{"compound": "HgCdSe2", "space_group": "Cm, #8", "method": "HSE", "calculated direct band gap [eV]": 0.64, "calculated band gap with SOC [eV]": 0.52, "calculated Eg^dir (with SOC) [eV]": 0.52}
{"compound": "Ba3Gd2O5Br2", "space_group": "I4/mmm, #139", "method": "r²SCAN", "calculated direct band gap [eV]": 3.79}
{"compound": "Ti8O13", "space_group": "R-3, #148", "method": "HSE", "calculated direct band gap [eV]": 1.84}
{"compound": "CdBeTe2", "space_group": "I-42d", "method": "GW (G0W0 from r²SCAN)", "calculated direct band gap [eV]": 3.05, "Z(VBM)": 0.79, "CBM quasiparticle weight Z": 0.81, "calculated band gap with SOC [eV]": 2.76, "calculated Eg^dir (with SOC) [eV]": 2.76}